Calculated properties

Formula	Symmetry	Theory	Remark	Result
Bi2UO6	P-3m1	r²SCAN	-	crystallographic density Dx 9.99 g/cm3; formation energy ΔEcp relative to the most competing phases 22 meV/atom; cohesive energy 5.21 eV atom⁻¹
trigonal Zr₂N₂Se	P3̄m1	r²SCAN+rVV10	-	average volume per atom 15.2 Å³ per atom
cubic La₂ScMg	Fm3̄m	PBEsol	-	magnetization M 0.00 μ_B/atom
tetragonal Na₄PtH₄	I4/m	r²SCAN+rVV10, from the optical spectrum	-	ħω_p (Drude) 3.77 eV
monoclinic KCu₃S₂	C2/m	DD-r²SCANH with spin-orbit coupling	-	lowest direct band-to-band transition energy minus band gap in DD-r2SCANH 0.08 eV
triclinic KBiNb₂O₇	P1	HSE06	-	formation energy -2.34 eV atom⁻¹
monoclinic CsBiF₄	P2₁	rev-vdW-DF2	-	average volume per atom 20.0 Å³ per atom
hexagonal Sr₂PdTiO₆	P6₃/mmc	r²SCAN	without LO-TO splitting	ω_max(Γ) 841 cm-1